Computed values

Crystal & Symmetry & Theory & Volume [Å³/atom] \\
\hline
rhombohedral Y₄P₃ & #166 & rev-vdW-DF2 & 24.6 \\
orthorhombic Ca₃Cu₄Si₄ & #71 & DFT-r2SCAN & 18.1 \\